Computed values

At the r2SCAN level, F9Pb2Rb3Sr [No. 164] shows a hole mass (in the ab plane) of 1.0 m_e and a hole mass (along c) of 1.2 m_e.
At the r2SCAN+U level, cobalt pyrovanadate [No. 14] shows a hole mass (along a) of 3.5 m_e and a hole mass (along b) of 24 m_e.
At the r2SCAN+rVV10 level, FrS3Sn [No. 2] shows a hole mass (at 22° from the normal to the bc plane) of 2.6 m_e, a hole mass (at 17° from [11−1]) of 5.8 m_e and a hole mass (at 14° from [1−1−1]) of 22 m_e.
At the r2SCAN+U level, hollandite-type manganese dioxide shows a hole mass (in the ab plane) of 2.7 m_e and a hole mass (along c) of 4.6 m_e.
According to r2SCAN+U, Ba2NpMoO6 [I4/m] has a hole mass (in the ab plane) of 7.4 m_e and a hole mass (along c) of 8.7 m_e.
According to r2SCAN+rVV10, Br8RbTaTl2 [No. 10] has a hole mass (at 2° from c) of 0.65 m_e, a hole mass (along b) of 0.99 m_e and a hole mass (at 2° from the normal to the bc plane) of 9.1 m_e.
At the r2SCAN+rVV10 level, GaNa3Se3 [No. 14] shows a hole mass (at 28° from a) of 1.4 m_e, a hole mass (at 28° from the normal to the ab plane) of 3.4 m_e and a hole mass (along b) of 4.5 m_e.
At the r2SCAN+rVV10 level, BrCaI2K [No. 11] shows a hole mass (at 3° from [10−1]) of 1.1 m_e, a hole mass (along b) of 2.8 m_e and a hole mass (at 5° from [101]) of 5.7 m_e.
According to r2SCAN, BaGeO4Sr [No. 19] has a hole mass (along b) of 3.1 m_e, a hole mass (along a) of 6.7 m_e and a hole mass (along c) of 24 m_e.
According to r2SCAN+rVV10, LaScTe3 [No. 62] has a hole mass (along b) of 0.18 m_e, a hole mass (along c) of 0.57 m_e and a hole mass (along a) of 0.62 m_e.
According to r2SCAN, MoO8P2 [No. 14] has a hole mass (along a) of 4.8 m_e.
According to r2SCAN+U, Co2MgO8V2 [No. 6] has a hole mass (at 5° from [101]) of 2.3 m_e, a hole mass (at 5° from [10−1]) of 20 m_e and a hole mass (along b) of 31 m_e.
At the r2SCAN+rVV10 level, C16H14N4O2 [No. 2] shows a hole mass (at 12° from b) of 15 m_e and a hole mass (at 21° from [111]) of 31 m_e.
At the r2SCAN level, LiMg2ScSe4 [No. 10] shows a hole mass (at 8° from the normal to the bc plane) of 0.66 m_e, a hole mass (along b) of 0.86 m_e and a hole mass (at 8° from c) of 0.90 m_e.
According to r2SCAN, Nd3O7P [No. 12] has a hole mass (at 18° from the normal to the ab plane) of 2.6 m_e and a hole mass (at 18° from a) of 3.5 m_e.
At the r2SCAN+rVV10 level, antimony trioxide [No. 12] shows a hole mass (along b) of 0.44 m_e, a hole mass (at 26° from [101]) of 1.8 m_e and a hole mass (at 21° from [10−1]) of 7.4 m_e.